Ir₃Y(100) surface (C2/m), 4.3-Å-thick slab by PET-OMAD-S (machine-learned potential) -> surface energy 2.04 J/m²
cubic Mg₂Si(311) surface, 17.2-Å-thick slab by DFT-LDA (remark: doubtful: it includes the strain energy of another functional's geometry) -> surface energy 1.28 J/m²
Y₂GeAs(010) surface (Cmcm), 11.1-Å-thick slab by mBEEF (remark: doubtful: it includes the strain energy of another functional's geometry) -> surface energy 0.75 J/m²
MgPdAuZn (F-43m), (110) surface, 8.8 Å film by hybrid DFT (HSE06) (remark: doubtful: it includes the strain energy of another functional's geometry) -> surface energy 1.01 J/m²
Y₅SbBi₄(100) surface (Immm), 8.8-Å-thick slab by SG4 (remark: doubtful: it includes the strain energy of another functional's geometry) -> surface energy 1.05 J/m²
GaCuPt₄(100) surface (C2/m), 11.0-Å-thick slab by mBEEF (remark: doubtful: it includes the strain energy of another functional's geometry) -> surface energy 1.70 J/m²
TlRbCsSb(100) surface (Imm2), 9.2-Å-thick slab by hybrid DFT (HSE06) (remark: doubtful: it includes the strain energy of another functional's geometry) -> surface energy 0.17 J/m²
SrLa5Au6 (Cmmm), (100) surface, 7.9 Å film by DFT (r2SCAN) -> surface energy 0.77 J/m²
NaFr₂AsBr₆(110) surface (Fm3̄m), 11.7-Å-thick slab by hybrid DFT (HSE06) -> surface energy 0.12 J/m²
Ti2Pd2Ag (P4/mbm), (100) surface, 11.1 Å film by HISS (remark: doubtful: it includes the strain energy of another functional's geometry) -> surface energy 1.97 J/m²
V3W3Mo2 (Immm), (010) surface, 10.9 Å film by hybrid DFT (HSE06) (remark: doubtful: it includes the strain energy of another functional's geometry) -> surface energy 3.35 J/m²
Ag3PSe4 (Pmn21), (100) surface, 15.7 Å film by HSE12 (remark: doubtful: it includes the strain energy of another functional's geometry) -> surface energy 0.18 J/m²
Al₂Ga₂NP₃(112̄0) surface (R3m), 9.2-Å-thick slab by DFT-LDA (remark: doubtful: it includes the strain energy of another functional's geometry) -> surface energy 0.64 J/m²
Pd₁₀Mn(001) surface (C2/m), 17.7-Å-thick slab by GAM (remark: doubtful: it includes the strain energy of another functional's geometry) -> surface energy 2.17 J/m²
Zn₂AgY₃(101) surface (P4/mmm), 6.7-Å-thick slab by DFT (PBEsol) -> surface energy 1.43 J/m²
Nb₂Y₂C₃(001) surface (C2/m), 10.9-Å-thick slab by hybrid DFT (HSE06) (remark: doubtful: it includes the strain energy of another functional's geometry) -> surface energy 1.79 J/m²